Calculated properties

Task: estimate the RPBE on r2SCAN geometries result for the point defect Zr_V in divanadium nitride (V₂N) [P-31m] (element-rich limits at μi = μi(pure element) or where a vacancy formation energy reaches zero, other compounds neglected) (remark: not checked against measurements).
Answer: solution energy of Zr under V-rich conditions, relative to bulk Zr 0.50 eV and solution energy of Zr under N-rich conditions, relative to bulk Zr -0.77 eV

Q: What does DFT (r2SCAN) give for the point defect Be_Si in niobium disilicide (NbSi₂) [P6₂22] (element-rich limits at μi = μi(pure element) or where a vacancy formation energy reaches zero, other compounds neglected) (remark: not checked against measurements)?
A: The solution energy of Be under Nb-rich conditions, relative to bulk Be is -0.04 eV and the solution energy of Be under Si-rich conditions, relative to bulk Be is 0.77 eV.

Task: estimate the DFT (r2SCAN) result for the point defect Nb_Si in palladium silicide (Pd₂Si) [P-62m] (most favorable crystallographically distinct site, rich conditions limited only by the pure elements or spontaneous vacancies, no other intermetallics or compounds included) (remark: not checked against measurements).
Answer: solution energy of Nb under Pd-rich conditions, relative to bulk Nb -0.09 eV and solution energy of Nb under Si-rich conditions, relative to bulk Nb 1.99 eV

Q: What does r2SCAN+rVV10 on r2SCAN geometries give for Ir_i in amorphous Nb₂O₅ (charge state +2, EF at midgap, averaged over the lowest-energy site of each cell) (remark: not checked against measurements; a learned potential made the glass; charge or spin leaves the guest in some cells; the glass settled further in some cells)?
A: The E_sol (ref. bulk Ir) is 1.63 eV and the solution energy (atomic Ir reference) is -5.94 eV.